OSiMe3- and OH-terminated amorphous SiO2 (2.1 and 2.1 per nm², respectively), O atom (in C3H6O; bonded to C, and to Si of the surface) of reacted acetone (turned into C4H9O (with CH3 from the slab, on Si)), coverage 0.69 per nm² | r2SCAN+rVV10 (remark: one small patch, and a learned potential made the glass; the surface is metastable, as it has a lower form; other products may be lower) | O-C bond distance 1.44 angstrom | adsorbate–surface O–Si bond length 1.63 angstrom | height z (z = 0 at the top heavy atom of the adsorbate-free surface) -0.2 angstrom